First-principles data

CaNbF₆ (R-3m) was studied in hybrid DFT (HSE06), where its formation energy equals -3.56 eV atom⁻¹.

Within the Wannier-Mott model (on r2SCAN's masses and permittivity), Ge₈Se₇S (P-1) (remark: by the Wannier-Mott model) is found to have a calculated excitonic binding energy entering the optical bandgap of 0.02 eV.

Within DFT (r2SCAN), 1T-NbS₂ is found to have a net magnetic moment μ of 0.00 μ_B/atom.

The (113) facet of NbMn₂Ni₉ (P4/mmm) was studied in DFT (r2SCAN), where its work function Φ equals 4.71 eV.

Within DFT (r2SCAN), the (10-1) surface of ZrTi5N6 (C2/m) is found to have a work function Φ of 2.60 eV.

Within DD-RSH-CAM with spin-orbit coupling, zircon-type ZrSiO₄ is found to have a calculated bandgap of 8.08 eV. Experimentally, it has a band gap of 6.5 eV (body-centred tetragonal, approximate experimental value).

Fe₂Co₃Ge (Cmmm) was studied in DFT (r2SCAN), where its net magnetic moment μ equals 1.81 μ_B/atom.

FeNbSe3 (P21/m) was studied in hybrid DFT (HSE06), where its calculated bandgap equals 0.00 eV.

Within r2SCAN, quasi-harmonic to first order, Ti4CN3 (R-3m) is found to have a mean linear thermal expansion coefficient at 300 K from r2SCAN of 7.0 ×10⁻⁶ K⁻¹, a mean α_L (r²SCAN, 300–1000 K) of 8.6 ×10⁻⁶ K⁻¹, a r2SCAN Grüneisen parameter γ at 300 K of 1.87 and an isochoric temperature derivative of pressure at 300 K from r2SCAN of 5.88 MPa/K.

Within DFT (r2SCAN), Ta4Nb3V (P4/mmm) is found to have a modulus of rigidity of 59 GPa and a modulus of elasticity of 160 GPa.

Within G0W0 with spin-orbit coupling, monoclinic HfO₂ is found to have a calculated bandgap of 6.19 eV. Measurements on it find a band gap of 5.8 eV (monoclinic).

Within DFT (r2SCAN), CoGa₂F₉ (C2/m) is found to have a largest atom-resolved magnetic moment of 3.10 Bohr magnetons, a saturation magnetisation μ_0M_s of 0.00 T and a ferromagnetic stabilization energy relative to the lowest competing magnetic order of -11 meV per magnetic atom.

Within DFT (r2SCAN), the (001) facet of CaLaMnNbO₆ (Pc) is found to have a specific surface energy of 1.16 J/m2.

Within hybrid DFT (HSE06), Mg₄Te₃S (P-43m) is found to have a N_v*K* for holes (HSE06) of 1.9, a smallest eigenvalue of the HSE06 hole effective mass tensor of 1.03 mₑ, a largest principal hole effective mass (HSE06) of 1.03 mₑ, a smallest HSE06-calculated vertical energy distance from the hole band to the next band near the VB edge of 0.00 eV, an assured N_v*K* for holes (HSE06) of 1.9 and an assured m*_DOS,h (HSE06) of 1.56 mₑ.

Within DFT (r2SCAN), AlTa2O6 (Cmmm) is found to have a modulus of rigidity of 128 GPa and a modulus of elasticity of 328 GPa.

Within r2SCAN+U, YBiFe₆(BO₃)₈ (P2) is found to have a net magnetic moment μ of 0.00 μ_B/atom.

Within DFT (r2SCAN), the (010) surface of BiGaO3 (Pcca) is found to have a valence band maximum below the vacuum level of 4.89 eV.

Within DFT (r2SCAN), a Cl interstitial in GdYO₂ (P6₃/mmc) is found to have a binding energy of a single interstitial Cl atom of 1.18 eV, an effective volume of one added chlorine atom of 11.6 Å³ and a ΔM_tot of the cell on adding one Cl atom of 0.99 Bohr magnetons.

Ni₆SiB₂ (Immm) was studied in DFT (r2SCAN), where its net magnetic moment μ equals 0.00 μ_B/atom.

Mg₈CrIr₇F₄₈ (R-3) was studied in hybrid DFT (HSE06) (remark: the magnetic order is undecided), where its net magnetic moment μ equals 0.08 μ_B/atom.

ScRh₃Sn₂ (P-3m1) was studied in DFT (r2SCAN), where its V/N equals 16.7 Å³/atom.

The (0001) facet of KHoO₂ (R-3m) was studied in r2SCAN+rVV10 (remark: 4f levels left out), where its ionisation energy I at the semilocal level equals 1.55 eV and its electron affinity at the semilocal level equals -2.94 eV.

Within DFT (r2SCAN), the (001) facet of stannite-type Cu₂CdSnTe₄ is found to have a specific surface energy of 0.28 J/m2.

Within hybrid DFT (HSE06), ErVO₃ (Pnma) is found to have a formation energy of -3.31 eV atom⁻¹.